Calculated properties

[r2SCAN molecular dynamics] p(2×2)-reconstructed Si(100) slab (initially adsorbate-free, tilted dimers) with HBr added at an areal density of 1.7 nm⁻², recoil ejection of SiBr from the surface, recoil: 18.89 eV to whole SiBr, direction: outward normal, Si-Si bonds to surface: 3, depth of group's Si below highest atom: 2.08 Å, cell: 1.18 nm², temperature: 0 K, one trajectory: maximum slab-atom displacement d_max as the SiBr clears the surface = 1.25 Å